crystal & symmetry & theory & density of states within about 0.2 eV of the Fermi energy [states/eV per atom] \\
\hline
PtRhCu$_6$ & P4/mmm, tetragonal & DFT-LDA & 0.668 \\